Compound & Space group & Case & Theory & Remark & Result \\
\hline
LiPtAl2 & #225 & - & HISS & - & density of states within about 0.2 eV of the Fermi level 0.200 states/eV per atom; mean Fermi velocity 11.90 10⁵ m/s \\
Ti6ZnAl & Pm-3 & - & BEEF-vdW & - & density of states within about 0.2 eV of the Fermi level 1.004 states/eV per atom \\
CoAg2SnSe4 & #82 & - & PBEsol+SOC & not the ground state & density of states within about 0.2 eV of the Fermi level 0.395 states/eV per atom; largest spin moment on one atom 1.929 μB; largest orbital moment on one atom, in size 0.137 μB \\
TiCu2Al & Fm-3m & +0.8% biaxial strain in the (001) plane & DFT-LDA & - & density of states within about 0.2 eV of the Fermi level 0.408 states/eV per atom; mean Fermi velocity 5.093 10⁵ m/s; energy relative to the unstrained cell 0.608 meV/atom; mean in-plane stress, positive in tension 1.091 GPa \\
RbLiZnF6 & #149 & - & r2SCAN meta-GGA & doubtful: two programs disagree under PBEsol & density of states within about 0.2 eV of the Fermi level 1.140 states/eV per atom \\
Ba2Rh2Al & #166 & - & r2SCAN meta-GGA & - & density of states within about 0.2 eV of the Fermi level 0.651 states/eV per atom \\
B2 RhAl & Pm-3m & - & DFT-LDA & - & density of states within about 0.2 eV of the Fermi level 0.285 states/eV per atom; mean Fermi velocity 5.519 10⁵ m/s \\
TaNi2Cu & #47 & - & GGA-PBEsol & - & density of states within about 0.2 eV of the Fermi level 0.732 states/eV per atom; mean Fermi velocity 3.518 10⁵ m/s; shear modulus (Hill average) 62.95 GPa; Young's modulus (Hill average) 172.1 GPa; Poisson's ratio (Hill average) 0.367; longitudinal speed of sound in a polycrystal 4.968 km/s \\
Sn5Ge2Si3 & #160 & - & r2SCAN meta-GGA & - & density of states within about 0.2 eV of the Fermi level 0.125 states/eV per atom \\
CdCu4S4Se & #160 & - & vdW-DF3-opt2 & - & density of states within about 0.2 eV of the Fermi level 0.791 states/eV per atom \\
Al5N4Sb & #160 & - & TASK & - & density of states within about 0.2 eV of the Fermi level 0.075 states/eV per atom \\
Hf3NbCN3 & #47 & - & r2SCAN+SOC & - & density of states within about 0.2 eV of the Fermi level 0.295 states/eV per atom \\